Computed values

crystal & symmetry & system & functional & remark & result & expt. \\
\hline
zirconium orthosilicate & P2/c & - & DFT (PBEsol) & - & calculated band gap 3.40 eV & ZrSiO4 (body-centred tetragonal, I41/amd): band gap = 6.5 eV (approximate) \\
NaLaMoO5 & P4/nmm & - & AM05 & doubtful & mh* (harmonic average over directions) 2.164 mₑ & - \\
BaAl2SnO6 & Imm2 & - & rigid-ion Morse (force field) & - & volume per atom 11.1 Å^3/atom & - \\
tetragonal germanium(IV) sulfide & I-42d & - & PET-MAD-S 1.6 (machine-learned potential) & doubtful: it includes the strain energy of another functional's geometry & heat of formation -0.42 eV atom⁻¹ & GeS2 (phase not stated): formation enthalpy = -125.4 kJ/mol, or -0.4332 eV/atom (298 K) \\
Ba2ZrTiO6 & Fm-3m & - & DFT-LDA & doubtful: it includes the strain energy of another functional's geometry & energy relative to the P4/mmm phase -21.07 meV/atom & - \\
Zn3SeTe2 & P3m1 & - & DFT (PBE) & - & volume per atom 27.5 Å^3/atom & - \\
Ni2AsI & R3m & at 2 GPa & DFT (PBE) & - & length of lattice vector a 3.876 Å; cell parameter along the c axis 19.29 Å; D_calc 6.336 g/cm³; average distance from each atom to its closest neighbor 2.318 Å; mean radius of the first coordination shell around the nickel site 2.302 Å & - \\
LaY3O6 & Pm & - & PBE0 & - & calculated band gap 6.21 eV & - \\
ordered Hf0.5Zr0.5 & P-6m2 & +2% biaxial strain in the (0001) plane & DFT (PBEsol) & - & εzz (z normal to the (0001) plane) -1.530 % & - \\
HfZrSi2O8 & I-4m2 & - & AM05 & - & calculated band gap 4.46 eV & - \\
4H-Ag & P63/mmc & +1.5% shear strain between [0001] and [11-20] & DFT (PBE) & doubtful: the differences between the cells may be largely numerical noise or rounding & density of states within about 0.2 eV of the Fermi energy 0.282 states/eV per atom & - \\
ordered Ta0.5Nb0.5N & Pm & -1% uniaxial strain along [100] & r2SCAN meta-GGA & - & maximum first-shell Nb–neighbour separation r_max 2.184 Å; average Poisson strain 0.256 % & - \\